Within CHGNet 0.3.0 (machine-learned potential), TiO (P-6m2) (remark: without LO-TO splitting) is found to have a top zone-centre optical mode of 304 cm^-1.

trigonal AlB3P2As2 (P3m1) ((0001) plane strained biaxially by -2%) was studied in DFT-PBEsol (remark: without LO-TO splitting), where its top zone-centre optical mode equals 740 cm^-1.